First-principles data

formula & space group & theory & resistivity ρ at 300 K [μΩ·cm] \\
\hline
Sc3GaN & Pm-3m & r2SCAN & 22.0 \\
V$_2$Hf$_2$C$_3$ & C2/m & r2SCAN & 24.6 \\
MoW & Fd$\bar{3}$m & r2SCAN & 6.2 \\
Al$_3$Pd$_4$La$_2$ & Cmce & r2SCAN & 155.2 \\
PdNiSi$_2$ & P2$_1$/m & r2SCAN & 15.6 \\
InPb3Bi & P21/m & r2SCAN & 79.8 \\
NiCoSi$_4$ & R$\bar{3}$m & r2SCAN & 6.4 \\